DFT results

Within PBEsol+D3, SrCd$_2$Br$_6$ (P$\bar{6}$2m, No. 189) is found to have a mean electron effective mass of 0.16 electron masses.